Computed values

Crystal & Case & Functional & Remark & Desorption energy of the etch product [eV] \\
\hline
β-ZrF$_{4}$(100) decorated with a single ZrF$_{4}$ unit & reaction Zr(CF3COO)2* + 2 F* → ZrF2(CF3COO)2(g) at the added Zr atom (originally bonded to 6 F), 1.54 nm² cell & rev-vdW-DF2//r2SCAN+rVV10 & not checked against measurements & 2.52 \\
fluorinated ($\bar{1}$11) facet of m-HfO$_{2}$ carrying 18.3 F per square nanometre & reaction Hf(PEt3)* + 4 F* → Hf vacancy + HfF4(PEt3)(g) at a top Hf atom (originally bonded to 6 F; already out on the surface, 6.3 Å from its lattice site), in a rebuilt form of the surface, 1.31 nm² cell & r2SCAN+rVV10 & not checked against measurements; the surface has many rebuilt forms, and lower ones may exist; the surface is metastable, as it has a lower form & 3.65 \\
α-AlF$_{3}$(01$\bar{1}$2) at its sixfold-coordinated site & reaction Al(CH3)* + 2 F* → Al vacancy + AlF2(CH3)(g) at a top Al atom (originally bonded to 6 F), 1.92 nm² cell & rev-vdW-DF2//r2SCAN+rVV10 & not checked against measurements & 4.47 \\
fluorinated rutile SnO$_{2}$(110) (9.3 F/nm²) & reaction Sn(dmae)3* + F* → Sn vacancy + SnF(dmae)3(g) (dmae = 2-dimethylaminoethoxide) at a top Sn atom (originally bonded to 5 O and 1 F), 1.29 nm² cell & ωB97M-V//r2SCAN+rVV10 & not checked against measurements; a state may be metastable; crowded by its periodic images; sensitive to the slab's thickness & 4.45 \\